DFT results

NaAg2BiBrCl5 [P1]
functional: PET-OMat-S (machine-learned potential)
formation energy: -1.07 eV per atom

In5N2As3 [I-4m2]
functional: DFT-HSE06
formation energy: -0.02 eV per atom

ZrMo2N3 [R32]
functional: rev-vdW-DF2
remark: doubtful: it includes the strain energy of another functional's geometry
formation energy: -0.92 eV per atom

Mo3WN2 [Pmm2]
functional: SevenNet-0 (machine-learned potential)
formation energy: -0.30 eV per atom

NbTiN2 [Pmc2_1]
functional: DFT-HSE06
remark: doubtful: it includes the strain energy of another functional's geometry
formation energy: -1.34 eV per atom

TiPt3S6Te2 [P3m1]
functional: HSE06+D3(BJ)
formation energy: -0.27 eV per atom

Ga2BNP2 [Cm]
functional: DFT-HSE06
remark: doubtful: it includes the strain energy of another functional's geometry
formation energy: -0.36 eV per atom

HfZr3C4 [Pm-3m]
functional: DFT (LDA)
formation energy: -0.97 eV per atom